Crystal  Space group  Case  Functional  Remark  Result
triclinic CoRu3Si4Zr4  P-1  -  SevenNet-l3i5 (machine-learned potential)  doubtful: it relaxed to a cell whose proportions differ from the given one's by over 8%  S-wave velocity of the polycrystalline material 2.795 km/s; Debye temperature ΘD from the average sound velocity 371.2 K
Ga4BP5  R3m  neutral B vacancy, 40-atom cell  DFT (PBEsol)  doubtful: the moment doesn't fit the electron count, so bands are partly filled on this k-mesh  total magnetic moment per cell 0.555 μB; largest local spin magnetic moment μ_spin 0.066 μB